Simulation summary

According to GFN1-xTB (tight binding), In3Ga2AlP6 (P3m1) (+2.4% biaxial strain in the (0001) plane) has a V/N of 24.8 Å^3/atom.
Measurements on unstrained CsGeI3 (R3m) find a band gap of 1.6 eV. At the DFT-PBEsol level, rhombohedral cesium germanium iodide (-1% equibiaxial strain in (11-20)) shows a computed band gap Eg of 0.65 eV.